Calculated properties

the aqueous cleavage of the Ge-Si bond of Ge(SiH3)(OH)2-SiH3 (a cluster model of SiGe) by water (helped by H3PO4) (3 further explicit waters, etchant at 1 mol/L, direct path with no adduct) was studied in ωB97M-V/SMD//B3LYP-D4 (remark: this method missed its lab check; the change with temperature is unreliable; a lower path may exist; ωB97M-V's barriers for Ge and SiGe are far above those from measured etch rates), where its ΔG‡(80 °C, largest rise from reactants or any earlier minimum) equals 187.1 kJ mol⁻¹, its log10 of the per-bond transition state theory rate in s⁻¹ at 80 °C in 1 M etchant equals -14.8, its ΔG‡(160 °C, largest rise from reactants or any earlier minimum) equals 205.5 kJ mol⁻¹ and its log10 of the per-bond transition state theory rate in s⁻¹ at 160 °C in 1 M etchant equals -11.8. Within ωB97M-V/SMD//B3LYP-D4, the Si–H cleavage reaction of SiF3-H with OH⁻ in water (3 additional explicit water molecules, 1 M etchant, associative mechanism) (remark: this method missed its lab check; the change with temperature is unreliable) is found to have a ΔG‡(80 °C, largest rise from reactants or any earlier minimum) of 100.1 kJ mol⁻¹ and a log10 of the per-bond transition state theory rate in s⁻¹ at 80 °C in 1 M etchant of -1.9. Within ωB97M-V/SMD//B3LYP-D4, the aqueous cleavage of the Si-O bond of Si(OH)2-O in the ring Si(OH)2O(Si(OH)2O) (a cluster model of strained SiO2) by HF (3 additional explicit water molecules, 1 M etchant, associative mechanism) (remark: this method missed its lab check; the change with temperature is unreliable) is found to have a ΔG‡(80 °C, largest rise from reactants or any earlier minimum) of 36.0 kJ mol⁻¹ and a log10 of the per-bond transition state theory rate in s⁻¹ at 80 °C in 1 M etchant of 7.5. water-induced Si–O bond rupture facilitated by aqueous H3PO4 in the organosilicate low-k model compound Si(CH3)2(OH)-OSiH3 (3 additional explicit water molecules, 1 M etchant, associative mechanism) was studied in ωB97M-V/SMD//B3LYP-D4 (remark: this method missed its lab check; the change with temperature is unreliable), where its ΔG‡(80 °C, largest rise from reactants or any earlier minimum) equals 111.6 kJ mol⁻¹, its log10 of the per-bond transition state theory rate in s⁻¹ at 80 °C in 1 M etchant equals -3.6, its ΔG‡(160 °C, largest rise from reactants or any earlier minimum) equals 129.1 kJ mol⁻¹ and its log10 of the per-bond transition state theory rate in s⁻¹ at 160 °C in 1 M etchant equals -2.6. the aqueous cleavage of the Si-O bond of Si(OH)2(O⁻)-OSiH3 (a cluster model of SiO2 in an alkali) by H3PO4 (3 additional explicit water molecules, 1 M etchant, associative mechanism) was studied in ωB97M-V/SMD//B3LYP-D4 (remark: this method missed its lab check; the change with temperature is unreliable), where its ΔG‡(80 °C, largest rise from reactants or any earlier minimum) equals 66.1 kJ mol⁻¹, its log10 of the per-bond transition state theory rate in s⁻¹ at 80 °C in 1 M etchant equals 3.1, its ΔG‡(160 °C, largest rise from reactants or any earlier minimum) equals 68.8 kJ mol⁻¹ and its log10 of the per-bond transition state theory rate in s⁻¹ at 160 °C in 1 M etchant equals 4.7. the splitting of the silicon model compound SiH(OH)2-SiH3 at the Si-Si bond by the OH⁻ anion in water (3 additional explicit water molecules, 1 M etchant, associative mechanism) was studied in ωB97M-V/SMD//B3LYP-D4 (remark: this method missed its lab check; the change with temperature is unreliable), where its ΔG‡(80 °C, largest rise from reactants or any earlier minimum) equals 39.6 kJ mol⁻¹ and its log10 of the per-bond transition state theory rate in s⁻¹ at 80 °C in 1 M etchant equals 7.0. Within ωB97M-V/SMD//B3LYP-D4, the aqueous cleavage of the Si-O bond of Si(OSiH3)2(CH3)-OSiH3 (a cluster model of a low-k organosilicate) by OH⁻ (3 further explicit waters, etchant at 1 mol/L, associative path) (remark: this method missed its lab check; the change with temperature is unreliable) is found to have a ΔG‡(80 °C, largest rise from reactants or any earlier minimum) of 67.2 kJ mol⁻¹ and a log10 of the per-bond transition state theory rate in s⁻¹ at 80 °C in 1 M etchant of 2.9. hydrolysis of the Si–N bond in the SiCN cluster model Si(CH3)2(NH2)-NHSiH3 by H2O in aqueous solution (3 additional explicit water molecules, pure water, direct pathway without an adduct) was studied in ωB97M-V/SMD//B3LYP-D4 (remark: this method missed its lab check; the change with temperature is unreliable; a lower path may exist; ωB97M-V's Si-N barriers are far below those from measured etch rates), where its ΔG‡(80 °C, largest rise from reactants or any earlier minimum) equals 126.7 kJ mol⁻¹, its log10 of the per-bond transition state theory rate in s⁻¹ at 80 °C in pure H2O equals -5.9, its ΔG‡(160 °C, largest rise from reactants or any earlier minimum) equals 140.7 kJ mol⁻¹ and its log10 of the per-bond transition state theory rate in s⁻¹ at 160 °C in pure H2O equals -4.0. Within ωB97M-V/SMD//B3LYP-D4, the aqueous cleavage of the Ge-O bond of GeF3-OSiH3 (a cluster model of SiGe's oxide) by HCl (3 further explicit waters, etchant at 1 mol/L, its parts already together, associative path) (remark: this method missed its lab check; the change with temperature is unreliable) is found to have a ΔG‡(80 °C, largest rise from reactants or any earlier minimum) of 44.0 kJ mol⁻¹ and a log10 of the Eyring rate constant per bond (s⁻¹) at 80 °C and 1 M preassociated etchant of 6.4. Within ωB97M-V/SMD//B3LYP-D4, hydrolysis of the Si–N bond in the silicon nitride cluster model Si(OH)3-NHSi(OH)3 by water in aqueous solution (3 additional explicit water molecules, pure water, associative mechanism) (remark: this method missed its lab check; the change with temperature is unreliable; ωB97M-V's Si-N barriers are far below those from measured etch rates) is found to have a ΔG‡(80 °C, largest rise from reactants or any earlier minimum) of 86.3 kJ mol⁻¹, a log10 of the per-bond transition state theory rate in s⁻¹ at 80 °C in pure H2O of 0.1, a ΔG‡(160 °C, largest rise from reactants or any earlier minimum) of 104.3 kJ mol⁻¹ and a log10 of the per-bond transition state theory rate in s⁻¹ at 160 °C in pure H2O of 0.4. Within ωB97M-V/SMD//B3LYP-D4, the attack of aqueous F⁻, accompanied by NH4⁺, on SiO2 (modeled by the Si(OSiH3)3-OH cluster) with rupture of the Si–O bond (reactants plus 3 explicit H2O, preformed etchant complex conc. 1 M, associative mechanism) (remark: this method missed its lab check; the change with temperature is unreliable) is found to have a ΔG‡(80 °C, largest rise from reactants or any earlier minimum) of 76.1 kJ mol⁻¹ and a log10 of the Eyring rate constant per bond (s⁻¹) at 80 °C and 1 M preassociated etchant of 1.6. Within ωB97M-V/SMD//B3LYP-D4, the aqueous oxidation of the Si-C bond of SiF3-CH3 (a cluster model of a low-k organosilicate) by H2O2 (3 further explicit waters, etchant at 1 mol/L, multistep oxidation) (remark: this method missed its lab check; the change with temperature is unreliable; probably too high, as this functional overestimates saddles with a long O-O bond) is found to have a ΔG‡(80 °C, largest rise from reactants or any earlier minimum) of 151.1 kJ mol⁻¹ and a log10 of the per-bond transition state theory rate in s⁻¹ at 80 °C in 1 M etchant of -9.5.